Calculated properties

HSE06 predicts that ordered Mg₁.₅Zn₁.₅N₂ (Pa3̄, cubic) has a magnetization M of 0.00 μ_B/atom.
r2SCAN predicts that Na3V4O8 (Pmm2) has a magnetization M of 0.47 μ_B/atom.
r2SCAN predicts that KAg(CN)₂ (R3̄, rhombohedral) has a magnetization M of 0.00 μ_B/atom.
r²SCANh predicts that K₂LiAlP₂ (P4̄m2, tetragonal) has a magnetization M of 0.00 μ_B/atom.